Calculated properties

GaCuLaCa (F-43m, #216), (110) surface, 10.2 Å thick
functional: PET-MAD-S 1.6 (machine-learned potential)
surface energy σ: 0.72 J/m2

NiMg2O3 (P-3m1, #164), (11-20) surface, 7.5 Å thick
functional: r²SCAN
ionization potential (IP): 4.08 eV

Y8SiSe3S4 (R-3m, #166)
functional: LDA
average DOS within approximately ±0.4 eV of the Fermi level: 0.371 states/eV per atom

Ca2Pt3CuGa4 (P-4m2), Ag substituting for Cu, 1 in 4
functional: r²SCAN
average DOS within approximately ±0.4 eV of the Fermi level: 0.449 states/eV per atom

Y2CaO4 (Cmcm, #63)
functional: MACE-MPA-0 (machine-learned potential)
enthalpy of formation: -3.46 eV atom⁻¹

SnCs2Cl4Br2 (I4/mmm, #139)
functional: PBEsol
conduction-band effective mass: 0.47 m0

Tl2RuCl2Br4 (C2/m)
functional: PBEsol
net spin moment: 0.22 Bohr magnetons per atom

Cu2NiRh (C2/m, #12), (010) surface, 7.7 Å thick
functional: HSE06
calculated energy band gap: 0.00 eV

Pd2CsF5 (C2/c, #15), H_{i}^× defect, 32-atom supercell
functional: HSE06
average DOS within approximately ±0.4 eV of the Fermi level: 0.129 states/eV per atom

Fe2SSe (P4mm)
functional: rVV10
remark: doubtful
average DOS within approximately ±0.4 eV of the Fermi level: 0.778 states/eV per atom

AlY (Cmcm, #63), (001) surface, 11.0 Å thick
functional: rev-vdW-DF2
remark: doubtful: it includes the strain energy of another functional's geometry
surface energy σ: 1.26 J/m2

TiHfS2Se2 (C2/m, #12)
functional: rVV10
average DOS within approximately ±0.4 eV of the Fermi level: 0.222 states/eV per atom